Calculated properties

compound	space group	experimental value	functional	result
UB4	P4/mbm	formation enthalpy -245.7 kJ/mol (298 K)	DFT (r2SCAN)	energy of formation -0.56 eV per atom
Rb2CdFeCl6	C2/m	-	r2SCAN+U+rVV10	calculated band gap 3.09 eV
RbCaLaBr6	P-31c	-	r2SCAN+rVV10	energy of formation -2.20 eV per atom
PrNpO₂I₂	#99	-	r2SCAN+rVV10	electron density of states mass 7.4 m_e; effective density of conduction states at 300 K 5.1e+20 per cm³; distance to the next conduction band of its spin 0.01 eV; hole mass 24 m_e; hole density of states mass 18 m_e; effective density of valence states at 300 K 2e+21 per cm³